Simulation summary

CoSb2 in P21212, (110) surface, no spin by r²SCAN → surface energy γ 1.1 J/m2
tetragonal Li8MgNi in P4mm, #99, (001) face by r²SCAN → surface energy γ 0.4 J/m2
KPt4Ge12 in Im-3, (310) surface by r²SCAN → surface energy γ 0.8 J/m2
triclinic Ge3Si5B20 in P1, #1, (110) face by r²SCAN (remark: may be polar) → surface energy γ 2.3 J/m2
rhombohedral Pb2(BF4)F3 in R-3m, #166, (10-14) face by r2SCAN+rVV10 (remark: perhaps lowered by a distortion) → surface energy γ 0.1 J/m2
tetragonal Mg2Cd14TeS15 in P4/mmm, #123, (110) face by r²SCAN → surface energy γ 0.3 J/m2
Zr4W3Re5 in R-3m, (11-26) surface by r²SCAN → surface energy γ 3.0 J/m2
Cr2Be3Si in P4332, (111) surface by r²SCAN → surface energy γ 2.1 J/m2
orthorhombic NaBe4P3 in Cmcm, #63, (010) face by r²SCAN → surface energy γ 0.5 J/m2
tetragonal CdBe3Se4 in I-42m, #121, (102) face by r2SCAN+rVV10 → surface energy γ 0.6 J/m2
monoclinic K3Na(SeO4)2, (001) face by r²SCAN → surface energy γ 0.4 J/m2
tetragonal RaRhAl4 in P4/nbm, #125, (001) face by r²SCAN → surface energy γ 0.5 J/m2
monoclinic Pb4TiO6 in Cc, #9, (100) face by r²SCAN (remark: perhaps lowered by a distortion) → surface energy γ 0.2 J/m2
trigonal CoNi2 in P-3m1, #164, (01-12) face by r²SCAN → surface energy γ 2.4 J/m2
Ruddlesden-Popper Ca3Ru2O7, (100) face by r2SCAN+rVV10 → surface energy γ 1.0 J/m2
rhombohedral LaPt3Au2 in R3m, #160, (11-20) face by LDA → surface energy γ 1.6 J/m2